Calculated properties

GaPdSc (101) surface (Pnma, #62), Pd-terminated, with Sc2Ga beneath / r2SCAN meta-GGA / outer atoms move out from slab middle (Pd): -0.60 Å
CdHgSeS (R3m, #160), point defect Li_Hg, in the growth limit that most favours this defect / r2SCAN+rVV10 with HSE06 band edges / formation energy with Fermi level in mid gap: 0.29 eV